costibite CoSSb, Nb substitutional on Sb, 1 in 8 by SevenNet-0 (machine-learned potential) (remark: doubtful: it relaxed to a cell whose proportions differ from the given one's by over 8%) => ΔE_sub -0.08 eV
bcc In, substitutional Pb, 1 in 32 by DFT-PBEsol => ΔE_sub 0.11 eV
tetragonal BaO6SrTi2 (space group P4mm, tetragonal), Zr substitutional on Ti (6-fold site), 1 in 6 by DFT-PBE (remark: doubtful) => ΔE_sub -0.84 eV
In2BrI (space group Amm2), Se substituting for Br, 1 in 6 by SCAN (remark: doubtful: it includes the strain energy of another functional's geometry) => ΔE_sub 1.45 eV
monoclinic Al4AsGaP4 (space group Cm, monoclinic), S substitutional on P (site 2 of 4), 1 in 12 by DFT-PBE => ΔE_sub 0.44 eV
trigonal MoN2W (space group P3m1, trigonal), Cr substitutional on W (site 1 of 2), 1 in 8 by DFT-PBEsol (remark: doubtful) => ΔE_sub -0.48 eV
Te6O11Br2 (space group Cmcm), Al substituting for Te (3-fold site), 1 in 12 by r2SCAN+D3(BJ) => ΔE_sub -2.47 eV
rhombohedral Al3Co3NbTi (space group R-3m, rhombohedral), Mn substitutional on Co, 1 in 12 by DFT-PBEsol => ΔE_sub 0.34 eV
BiSbSeTe2 (space group Cm), Br substituting for Te (site 1 of 4), 1 in 12 by r2SCAN+rVV10 (remark: doubtful: it includes the strain energy of another functional's geometry) => ΔE_sub -0.26 eV
pyrochlore La2O7Ti2, vanadium substitutional on Ti, 1 in 8 by DFT-PBEsol => ΔE_sub 2.62 eV
tetragonal GaHf2Sb3 (space group P-4m2, tetragonal), Zn substitutional on Ga, 1 in 4 by DFT-PBE (remark: doubtful: it includes the strain energy of another functional's geometry) => ΔE_sub 0.27 eV
orthorhombic HfO4W (space group Cmmm, orthorhombic), Ta substitutional on W, 1 in 4 by WC (remark: doubtful: it includes the strain energy of another functional's geometry) => ΔE_sub -3.23 eV
tetragonal Al5CuNbTi (space group P4/mmm, tetragonal), Hf substitutional on Nb, 1 in 4 by PET-MAD-S 1.6 (machine-learned potential) => ΔE_sub 0.30 eV
tetragonal NbO8Ta3 (space group P4/mmm, tetragonal), Sc substitutional on Nb, 1 in 4 by DFT-PBE => ΔE_sub -4.32 eV
rock-salt HfN (space group Fm-3m, cubic), C substitutional on N, 1 in 16 by DFT-PBE => ΔE_sub 0.93 eV
tetragonal Cu2NiSe4Sn (space group I-4, tetragonal), Ga substitutional on Sn, 1 in 4 by DFT-r2SCAN => ΔE_sub -0.63 eV
tetragonal CdMg3O4 (space group P-4m2, tetragonal), Al substitutional on Mg (site 2 of 2), 1 in 12 by DFT-r2SCAN => ΔE_sub -0.60 eV
pilsenite (Bi4Te3), Se substitutional on Te (3-fold site), 1 in 12 by MACE-MPA-0 (machine-learned potential) (remark: doubtful: it includes the strain energy of another functional's geometry) => ΔE_sub -0.14 eV
monoclinic Pt3SSe7Ti (space group Pm, monoclinic), Te substitutional on Se (site 2 of 7), 1 in 14 by PBE+D3(BJ) (remark: doubtful: it relaxed to a cell whose proportions differ from the given one's by over 8%) => ΔE_sub 0.18 eV
tetragonal B2CNi2Y (space group I4/mmm, tetragonal), La substitutional on Y, 1 in 5 by PET-OMat-S (machine-learned potential) => ΔE_sub 0.62 eV
trigonal Ge2SiSn3 (space group P3m1, trigonal), Bi substitutional on Sn (next to 3 Ge and 1 Sn), 1 in 12 by WC (remark: doubtful: it includes the strain energy of another functional's geometry) => ΔE_sub 0.79 eV
GeSi15 (space group Cm), P substituting for Si (site 3 of 15), 1 in 45 by PET-MAD-S 1.6 (machine-learned potential) => ΔE_sub 0.10 eV
beta-N4Si3, O substitutional on N (site 1 of 2), 1 in 16 by DFT-PBE => ΔE_sub 1.15 eV
rhombohedral BiFeO3 (space group R3c), Ti substituting for Fe, 1 in 6 by DFT-r2SCAN => ΔE_sub -4.12 eV